| Compound | Case | Theory | Remark | Thermochemical onset at 0 K [eV] |
|---|---|---|---|---|
| gas-phase dissociative electron attachment e⁻ + SnMe3Cl → SnMe3 + Cl⁻ | - | B2GP-PLYP-D3(BJ)//ωB97X-D3(BJ) | not checked against measurements | 0.73 |
| gas-phase ion-pair formation e⁻ + RhCp(NH3) → Rh(NH3)⁺ + Cp⁻ + e⁻ | - | ωB97M-V//ωB97X-D3(BJ) | not checked against measurements | 7.46 |
| the gas-phase dissociative ionization e⁻ + PhSH → Ph + SH⁺ + 2 e⁻ | parent molecule: benzenethiol | PBE0-D3(BJ)//ωB97X-D3(BJ) | not checked against measurements | 14.04 |
| ionizing collision of an electron with a free ScF3 molecule producing ScF2 + F⁺ + 2e | - | CCSD(T)//ωB97X-D3(BJ) | not checked against measurements | 24.25 |
| dissociation of an isolated TaF2Cl2 molecule into TaF2Cl and Cl⁻ upon capture of a free electron | - | CCSD(T)//ωB97X-D3(BJ) | not checked against measurements | 0.57 |
| gas-phase ion-pair formation e⁻ + ZrCl3(NHMe) → ZrCl3⁻ + NHMe⁺ (rearranged) + e⁻ | - | CCSD(T)//ωB97X-D3(BJ) | not checked against measurements; a ground state's spin is unsure | 8.61 |
| the gas-phase dissociative ionization e⁻ + Ti(OtBu) → Ti + OtBu⁺ (rearranged) + 2 e⁻ | - | PBE0-D3(BJ)//ωB97X-D3(BJ) | not checked against measurements; a ground state's spin is unsure | 9.96 |
| the gas-phase dissociative ionization e⁻ + Co(CO)2(NO)(PH3) → Co(CO)2(PH3)⁺ + NO + 2 e⁻ | - | r²SCAN-D4//ωB97X-D3(BJ) | not checked against measurements | 9.68 |
| dissociative attachment process e + FeF(CO)3 → F + Fe(CO)3⁻ in the gas phase | - | r²SCAN-D4//ωB97X-D3(BJ) | not checked against measurements; a ground state's spin is unsure | 2.27 |
| gas-phase dissociative ionization e⁻ + Ti(vinyl)Cl3 → Ti(vinyl)Cl2 + Cl⁺ + 2 e⁻ | - | PBE0-D3(BJ)//ωB97X-D3(BJ) | not checked against measurements | 16.94 |
| the gas-phase dissociative electron attachment e⁻ + Co(MeCp) → Co + MeCp⁻ | - | B2GP-PLYP-D3(BJ)//ωB97X-D3(BJ) | not checked against measurements | 1.19 |
| the gas-phase ion-pair formation e⁻ + C2H5F → C2H5⁺ + F⁻ + e⁻ | parent molecule: fluoroethane | CCSD(T)//ωB97X-D3(BJ) | not checked against measurements | 9.54 |
| the gas-phase dissociative electron attachment e⁻ + BCl2(OSiH3) → BCl(OSiH3)⁻ (rearranged) + Cl | - | CCSD(T)//ωB97X-D3(BJ) | not checked against measurements | 2.51 |
| the gas-phase dissociative electron attachment e⁻ + GaMe2(OH) → GaMe(OH)⁻ + CH3 | - | CCSD(T)//ωB97X-D3(BJ) | not checked against measurements | 1.81 |
| the gas-phase dissociative ionization e⁻ + Mo(dmae) → Mo⁺ + dmae + 2 e⁻ | dmae: 2-dimethylaminoethoxo | PBE0-D3(BJ)//ωB97X-D3(BJ) | not checked against measurements | 10.26 |
| non-resonant production of the C⁺/O⁻ ion pair by electron impact on gaseous CO | - | PBE0-D3(BJ)//ωB97X-D3(BJ) | not checked against measurements | 21.07 |
| gas-phase dissociative ionization e⁻ + Cu(PMe3) → Cu⁺ + PMe3 + 2 e⁻ | - | ωB97M-V//ωB97X-D3(BJ) | not checked against measurements | 8.48 |
| gas-phase dissociative ionization e⁻ + Zn(allyl)Cl → ZnCl + allyl⁺ + 2 e⁻ | - | ωB97M-V//ωB97X-D3(BJ) | not checked against measurements | 10.50 |
| the gas-phase dissociative electron attachment e⁻ + HfF4(thf) → HfF4⁻ + THF | thf: tetrahydrofuran | B2GP-PLYP-D3(BJ)//ωB97X-D3(BJ) | not checked against measurements | 0.73 |
| gas-phase dissociative electron attachment e⁻ + 4-MeC6H4NH2 → C6H6N (SMILES Nc1cc[c]cc1) + CH3⁻ | parent molecule: 4-methylaniline | B2GP-PLYP-D3(BJ)//ωB97X-D3(BJ) | not checked against measurements | 4.46 |
| gas-phase dissociative electron attachment e⁻ + ZrF2(NMe2)2 → ZrF2(NMe2) + NMe2⁻ | - | r²SCAN-D4//ωB97X-D3(BJ) | not checked against measurements | 3.12 |
| gas-phase dissociative ionization e⁻ + ZrF4(NHMe2) → ZrF3(NHMe2)⁺ + F + 2 e⁻ | - | r²SCAN-D4//ωB97X-D3(BJ) | not checked against measurements | 12.40 |
| gas-phase ion-pair formation e⁻ + ZrF2(NMe2)2 → ZrF2(NMe2)⁺ + NMe2⁻ + e⁻ | - | PBE0-D3(BJ)//ωB97X-D3(BJ) | not checked against measurements | 9.90 |
| gas-phase ion-pair formation e⁻ + ZnMe2(thf) → ZnMe(thf)⁺ + CH3⁻ + e⁻ | thf: tetrahydrofuran | PBE0-D3(BJ)//ωB97X-D3(BJ) | not checked against measurements | 8.08 |
| ionizing collision of an electron with a free TiFCl2 molecule producing TiCl2 + F⁺ + 2e | - | r²SCAN-D4//ωB97X-D3(BJ) | not checked against measurements | 23.78 |
| gas-phase dissociative ionization e⁻ + Ni(MeCp)H → Ni(MeCp)⁺ + H + 2 e⁻ | - | B2GP-PLYP-D3(BJ)//ωB97X-D3(BJ) | not checked against measurements; a ground state's spin is unsure | 9.45 |
| gas-phase dissociative electron attachment e⁻ + TeMeBr → TeBr⁻ + CH3 | - | B2GP-PLYP-D3(BJ)//ωB97X-D3(BJ) | not checked against measurements | -0.15 |
| dissociative ionization of gaseous GaF by electron impact to form Ga⁺ + F + 2 e⁻ | - | PBE0-D3(BJ)//ωB97X-D3(BJ) | not checked against measurements | 11.87 |
| ion-pair production in the gas phase (e + MoCl(CO)4 → CO⁺ + MoCl(CO)3⁻ + e) | - | B2GP-PLYP-D3(BJ)//ωB97X-D3(BJ) | not checked against measurements | 11.42 |
| gas-phase dissociative ionization e⁻ + V(O)Me → VO⁺ + CH3 + 2 e⁻ | - | r²SCAN-D4//ωB97X-D3(BJ) | not checked against measurements | 9.79 |
| gas-phase dissociative ionization e⁻ + Ir(allyl)(CO)3 → Ir(allyl)(CO)2⁺ + CO + 2 e⁻ | - | PBE0-D3(BJ)//ωB97X-D3(BJ) | not checked against measurements | 9.00 |
| process e⁻ + Rh(CO)(N2) → Rh(CO)⁻ + N2 (DEA, gas phase) | - | B2GP-PLYP-D3(BJ)//ωB97X-D3(BJ) | not checked against measurements | -0.68 |